1. MoCo5RhGa [Pmmm]: DFT (PBEsol) D(E) averaged from about 0.4 eV below to about 0.4 eV above EF 1.208 states/eV per atom, spin polarization near EF -4.24 %, Voigt–Reuss–Hill shear modulus 130.7 GPa, Hill-averaged Young's modulus 335.7 GPa, highest Γ-point phonon frequency of the simulation cell 281.0 cm⁻¹, largest atomic spin magnetic moment 0.253 μ_B
2. SrCaAuP [F-43m]: r2SCAN meta-GGA hole effective mass mh* harmonically averaged over directions 0.160 m_0
3. Sb2GeO5 [Cmc21]: DFT (PBEsol) average electron effective mass 0.58 m_0
4. Ba2ZnTe2F2 [P-4m2]: HSE06 hybrid DFT E_f -2.5 eV/atom
5. CsAgAu2Se2 [C2/m]: PET-OMat-S (machine-learned potential) Voigt–Reuss–Hill shear modulus 4.26 GPa, Hill-averaged Young's modulus 10.98 GPa, νH 0.290, longitudinal sound velocity vl (polycrystalline) 1.517 km/s, polycrystalline shear wave velocity 0.825 km/s, θD from the mean sound velocity 83.69 K
6. TaFe2Al [Fm-3m], on the lattice of VFe2Al: rSCAN magnetic moment per atom 0.0 Bohr magnetons per atom
7. FeB [P-6m2], +0.75% biaxial strain in the (11-20) plane: SCAN D(E) averaged from about 0.2 eV below to about 0.2 eV above EF 0.400 states/eV per atom, mean magnitude of the group velocity on the Fermi surface 3.956 10⁵ m/s, E_strained − E_unstrained 2.088 meV atom⁻¹, average in-plane stress (tensile positive) 4.776 GPa
8. MnCo4Ga3 [R-3m], -2.4% biaxial strain in the (0001) plane: HISS (remark: doubtful) atomic volume 13 Å³/atom
9. Mg3Nb2O8 [R-3m]: HSE06 hybrid DFT atomic volume 12 Å³/atom
10. CaTiF5 [C2/c]: DFT-LDA (remark: doubtful: it includes the strain energy of another functional's geometry) E_f -3.7 eV/atom
11. CdZnSeTe [P3m1], -4.5% biaxial strain in the (0001) plane: Stillinger-Weber (force field) E_strained − E_unstrained 42.10 meV atom⁻¹, average in-plane stress (tensile positive) -6.175 GPa
12. Cd2Zn2SeS3 [C2]: r2SCAN meta-GGA calculated VBM–CBM gap 1.8 eV